First-principles data

compound & space group & case & functional & remark & result & lab value \\
\hline
Y2.167Dy0.833Co2Ge4 & C2/m & random alloy & DFT-r2SCAN & - & enthalpy of mixing 0.3 meV/atom; regular-solution interaction parameter 0.005 eV per shared site; net spin magnetic moment excluding 4f moments 0.00 μ_B/atom; mass density 7.24 g/cm3; relative excess volume V^E/V$_{Vegard}$ 0.0 % & - \\
Ti2ZnN & P63/mmc & (0001) surface, ending in Ti over N & DFT-r2SCAN & - & vacuum work function 4.78 eV & - \\
CsB9H14 & P-1 & (100) surface, ending in H (out of CsH) over half a plane of H, half a plane of H, Cs (out of CsH) and B & DFT-r2SCAN & - & outward relaxation of surface H atoms relative to the slab center 0.07 Å & - \\
monoclinic Bi$_3$LaTe$_6$ & P2$_1$/m, no. 11 & Zr$_{La}$, under the most favorable growth conditions for the defect & r²SCAN+rVV10 with HSE06 band edges & - & energy of defect formation with the Fermi level at the gap centre 0.91 eV & - \\
rhombohedral NaBS$_2$ & R$\bar{3}$c, no. 167 & S$_{i}$ & r²SCAN with HSE06 band edges & - & charge-state transition level (+2/+1) referenced to the VBM 0.34 eV; charge-state transition level (+2/+1) under the CBM 3.16 eV; charge-state transition level (+1/0) referenced to the VBM 0.54 eV; donor ionization energy (+1/0) 2.95 eV; charge-state transition level (0/-2) referenced to the VBM 1.98 eV; charge-state transition level (0/-2) under the CBM 1.52 eV & - \\
Bi2MgO6 & P42/mnm & F on O's site, site 8j at 0.31 0.31 0.33, in equilibrium with the phases into which the crystal would decompose & r²SCAN with HSE06 band edges & further charges may be stable & charge-state +1 formation energy (E$_F$ at the VB maximum) -0.84 eV & - \\
Te2O3F2 & P-1 & interstitial Te & r²SCAN+rVV10 with HSE06 band edges & further charges may be stable & acceptor ionization energy (0/-1) 3.34 eV; charge-state transition level (0/-1) under the CBM 1.32 eV; charge-state transition level (-1/-2) referenced to the VBM 3.68 eV; charge-state transition level (-1/-2) under the CBM 0.98 eV; charge-state transition level (-2/-4) referenced to the VBM 3.74 eV; charge-state transition level (-2/-4) under the CBM 0.91 eV & - \\
triclinic LaNiO$_4$(110) slab & P$\bar{1}$, no. 2 & outermost layer O, subsurface O and LaNi, from the bulk band edges & DFT-HSE06 & - & electron affinity 3.80 eV & - \\
2H delafossite AlCuO$_2$ & - & Cl$_{O}$, under the most favorable growth conditions for the defect & r²SCAN with HSE06 band edges & further charges may be stable & energy of defect formation with the Fermi level at the gap centre 4.51 eV & - \\
tetragonal Al$_8$Cr$_4$La(101) slab & I4/mmm, no. 139 & outermost layer LaCr$_2$Al$_2$, subsurface Al and, on the other side, outermost layer Al, subsurface Al and Cr$_2$Al$_2$ & DFT-r2SCAN & - & mean surface energy γ 1.53 J/m^2; mean direction-averaged surface stress (tensile positive) 0.7 N/m & - \\
FeSe2 & Pa-3 & (100) surface, ending in Se over Fe & DFT-r2SCAN & - & outward relaxation of surface Se atoms relative to the slab center -0.02 Å & - \\
trigonal GaLaTeO$_6$(10$\bar{1}$2) slab & P$\bar{3}$1c, no. 163 & outermost layer 2 O, subsurface 2 O and GaTe, from the bulk band edges & DFT-r2SCAN & - & ionization potential 7.63 eV & - \\
monoclinic ordered Hf$_{0.5}$Zr$_{0.5}$O$_2$ & Pc, no. 7 & (F$_{O}$ + Y$_{Hf}$) complex, modeled as an ordered alloy & DFT-HSE06 & shallow levels aren't counted & highest stable charge state q$_{max}$ 1 e; minimum stable defect charge q -2 e & - \\
4H-SiC & P6$_3$mc, no. 186 & Ta$_{i}$ & DFT-HSE06 & - & ZPL (h⁺ capture at q = +1) 1.67 eV; E$_{rel}$ (h⁺ capture at q = +1) 0.32 eV; avg. phonon energy (h⁺ capture at q = +1) 89 meV; lower bound to the Huang-Rhys S factor for hole capture at a centre in charge state +1 3.6; classical NMP hole-capture barrier (initial charge state +1) 1.45 eV; peak photon energy emitted if hole capture by the +1 charge state is radiative 1.36 eV & - \\
CaV$_{0.75}$Sn$_{0.25}$O$_3$ & Pnma, no. 62 & random solid solution & r²SCAN+U & - & formation energy -2.84 eV atom⁻¹ & - \\
Sc0.5Gd1.5O3 & Ia-3 & random alloy & DFT-r2SCAN & - & formation energy -3.72 eV atom⁻¹ & - \\
Si$_{0.373}$Ge$_{0.627}$ & Fd$\bar{3}$m, no. 227 & random solid solution & DFT-HSE06 & - & theoretical E$_g$ (with SOC) 0.99 eV; theoretical min. direct E$_g$ (sampled k-points) 2.00 eV; theoretical band gap bowing parameter 0.17 eV & Si0.373Ge0.627 (alloy, amorphous): optical gap = 1.51 eV (film, hydrogenated (a-SiGe:H), Tauc gap, Ge fraction from XPS, Tauc plot) \\
CuPt-ordered InGaP2 & R3m & (11-20) surface, ending in InGaP2 over InGaP2, from the bulk band edges & DFT-HSE06 & - & electron affinity 4.00 eV & - \\
ZrP2O7 & Pnnm & - & r²SCAN with HSE06 band edges & only lower bounds; The perfect crystal gains by a distortion that a defect or a carrier set off in another calculation, so it is probably unstable at 0 K, and these numbers are for the undistorted form & p-type doping limit above the VBM 0.37 eV & - \\
orthorhombic BaTeS$_3$ & Pnma, no. 62 & Ba$_{i}$, under the most favorable growth conditions for the defect & r²SCAN+rVV10 with HSE06 band edges & further charges may be stable & energy of defect formation with the Fermi level at the gap centre 3.64 eV & - \\
hexagonal SnCuSm(10$\bar{1}$2) slab & P6$_3$mc, no. 186 & outermost layer Sn, subsurface Cu and 2 Sm & DFT-r2SCAN & - & vacuum work function 3.92 eV & - \\
monoclinic VInF$_4$(100) slab & C2/c, no. 15 & outermost layer a half layer of In, subsurface F, from the bulk band edges & r²SCAN+U & - & ionization potential 4.86 eV & - \\
tetragonal MnBaSb$_2$(105) slab & I4/mmm, no. 139 & outermost layer Mn, subsurface BaSb & r²SCAN+rVV10 & - & vacuum work function 3.05 eV & - \\
monoclinic KPO$_3$ & P2$_1$/c, no. 14 & Cl$_{O}$, Wyckoff 4e, x = 0.27, y = 0.55, z = 0.03 & r²SCAN with HSE06 band edges & - & ZPL (h⁺ capture at q = -1) 3.77 eV; E$_{rel}$ (h⁺ capture at q = -1) 1.68 eV; avg. phonon energy (h⁺ capture at q = -1) 57 meV; classical NMP hole-capture barrier (initial charge state -1) 0.65 eV; peak photon energy emitted if hole capture by the -1 charge state is radiative 2.09 eV; 300 K emission peak width (FWHM) for capture of a VBM hole by the -1 charge state 0.81 eV & - \\
trigonal Sm$_2$O$_2$CN$_2$ & P$\bar{3}$m1, no. 164 & N$_{i}$ & r²SCAN with HSE06 band edges & further charges may be stable; 4f levels left out & acceptor ionization energy (0/-1) 2.23 eV; charge-state transition level (0/-1) under the CBM 2.81 eV; charge-state transition level (-1/-2) referenced to the VBM 3.21 eV; charge-state transition level (-1/-2) under the CBM 1.84 eV; charge-state transition level (-2/-3) referenced to the VBM 3.56 eV; charge-state transition level (-2/-3) under the CBM 1.49 eV & - \\
wurtzite GaN & P63mc & Fe on Ga's site next to interstitial Ga & DFT-HSE06 & Fe_Ga–Ga_i(+3) has rearranged away from the named sites; Fe_Ga–Ga_i(+2) has rearranged away from the named sites & charge-state transition level (+3/+2) referenced to the VBM 0.17 eV; charge-state transition level (+3/+2) under the CBM 3.03 eV & - \\
β-CuSCN(11$\bar{2}$0) slab & P6$_3$mc, no. 186 & outermost layer CuSCN, subsurface CuSCN & DFT-r2SCAN & - & outward relaxation of surface Cu atoms relative to the slab center -0.72 Å; outward relaxation of surface C atoms relative to the slab center -0.16 Å; outward relaxation of surface N atoms relative to the slab center -0.36 Å; outward relaxation of surface S atoms relative to the slab center 0.17 Å & - \\
Tb2SiCl2 & P-3m1 & Si vacancy, in the growth that favours it most & r²SCAN+rVV10 with HSE06 band edges & further charges may be stable & energy of defect formation with the Fermi level at the gap centre 0.54 eV & - \\
monoclinic Al$_4$CaO$_7$(100) slab & C2/c, no. 15 & outermost layer O, subsurface Al, from the bulk band edges & DFT-r2SCAN & - & ionization potential 6.85 eV & - \\
Sr2InTaO6 & C2/m & In vacancy, in the growth that favours it most & r²SCAN with HSE06 band edges & further charges may be stable & energy of defect formation with the Fermi level at the gap centre 0.68 eV & - \\
orthorhombic Y$_2$BaO$_4$(001) slab & Pnma, no. 62 & outermost layer O, subsurface O and Ba & DFT-r2SCAN & - & γ$_{surf}$ 0.94 J/m^2 & - \\
L-Mg$_2$NF(100) slab & - & outermost layer Mg$_2$NF, subsurface Mg$_2$NF & DFT-r2SCAN & - & γ$_{surf}$ 1.08 J/m^2 & - \\